crystal & space group & method & ρ_calc [g/cm^3] & E_hull (compound itself excluded from the hull) [meV atom⁻¹] & lab value \\
\hline
BiSCl & Pnma & optB86b-vdW & 5.72 & 19 & density 6.04 g/cm³ (298 K, X-ray) \\